DFT results

When the etch step (*O)2(*S)SiF + HF(g) + HF(g) → (*O)2SiF2 + *SH + HF(g) (HF breaking the Si-S back bond, with a second HF as the proton's relay; S in place of one of the site's O neighbours) on α-cristobalite SiO2(101) slab terminated by 4.9 single Si–OH groups per nm² of surface (supercell cross-section 1.63 nm²) is calculated with r²SCAN+rVV10 (remark: not checked against measurements), the coadsorption energy E_coads of both reactant molecules (negative = bound) is -1.15 eV, the E(separated products) − E(separated reactants) is -0.20 eV, the reaction energy ΔE_r (free reactants to adsorbed products, desorption excluded) is -0.51 eV and the desorption energy of the gas-phase product is 0.31 eV.